{"formula": "hexagonal Ba5As3", "sg": "P6_3/mcm", "xc": "r2SCAN+rVV10", "formation energy [eV/atom]": -1.3}
{"formula": "monoclinic palladium phosphide sulfide (PdPS)", "sg": "P2/c", "xc": "r2SCAN+rVV10", "formation energy [eV/atom]": -0.5}
{"formula": "rhombohedral Bi2BaK4", "sg": "R-3m", "xc": "r²SCAN", "formation energy [eV/atom]": -0.6}
{"formula": "trigonal CdGeP2S6", "sg": "P3", "xc": "r2SCAN+D4", "formation energy [eV/atom]": -0.3}
{"formula": "LiCd2Br2Cl3", "sg": "P3m1", "xc": "r2SCAN+D4", "formation energy [eV/atom]": -1.4}
{"formula": "rhombohedral KAs2O3I", "sg": "R3m", "xc": "r2SCAN+rVV10", "formation energy [eV/atom]": -1.4}
{"formula": "orthorhombic YP2O6F", "sg": "I2_12_12_1", "xc": "r²SCAN", "formation energy [eV/atom]": -2.9}
{"formula": "rock salt strontium selenide", "xc": "optB86b-vdW", "formation energy [eV/atom]": -2.2, "experiment": "formation enthalpy = -385.8 kJ/mol (298 K)"}
{"formula": "trigonal PtBrF", "sg": "P3m1", "xc": "r2SCAN+rVV10", "formation energy [eV/atom]": -0.7}
{"formula": "Dy2O2Te", "sg": "C2/c", "xc": "HSE06", "formation energy [eV/atom]": -3.2}
{"formula": "BaSrNi4P4", "sg": "P4/mmm", "xc": "r²SCAN", "formation energy [eV/atom]": -0.9}
{"formula": "antiperovskite Li3SeF", "xc": "r2SCAN+rVV10", "formation energy [eV/atom]": -2.1}
{"formula": "InAlTe3", "sg": "Cc", "xc": "r²SCAN", "formation energy [eV/atom]": -0.5}
{"formula": "tetragonal Ga2ZnZr", "sg": "P4/mmm", "xc": "r²SCAN", "formation energy [eV/atom]": -0.5}
{"formula": "rhombohedral indium sulfide (In2S3)", "sg": "R3m", "xc": "rev-vdW-DF2", "formation energy [eV/atom]": -0.6, "experiment": "In2S3 (I41/amd): formation enthalpy = -355.8 kJ/mol (298 K)"}
{"formula": "rhombohedral metaboric acid (HBO2)", "sg": "R3", "xc": "PBEsol", "formation energy [eV/atom]": -2.0, "experiment": "HBO2 (phase not stated): formation enthalpy = -794.25 kJ/mol, or -2.058 eV/atom (298.15 K)"}
{"formula": "Sn2SiF8", "sg": "C2", "xc": "rev-vdW-DF2", "formation energy [eV/atom]": -2.8}
{"formula": "monoclinic PtPS", "sg": "P2_1/c", "xc": "r²SCAN", "formation energy [eV/atom]": -0.6}
{"formula": "CsTaS3", "sg": "P63mc", "xc": "r2SCAN+rVV10", "formation energy [eV/atom]": -1.4}
{"formula": "rhombohedral BiTeF", "sg": "R-3m", "xc": "rev-vdW-DF2", "formation energy [eV/atom]": -1.2}
{"formula": "rhombohedral barium tellurite (BaTeO3)", "sg": "R3m", "xc": "r²SCAN", "formation energy [eV/atom]": -2.0}
{"formula": "NaPdIn2", "sg": "P4/mmm", "xc": "r2SCAN+rVV10", "formation energy [eV/atom]": -0.2}
{"formula": "cubic PdLi2Si", "sg": "F-43m", "xc": "PBE", "formation energy [eV/atom]": -0.5}
{"formula": "hexagonal RuMg2Ge", "sg": "P6_3/mmc", "xc": "r²SCAN", "formation energy [eV/atom]": -0.3}